| Crystal | Symmetry | Method | Formation energy from the elements [eV/atom] |
|---|---|---|---|
| tungsten titanium silicide W3TiSi8 | P4/mmm | PET-OMAD-S (machine-learned potential) | -0.47 |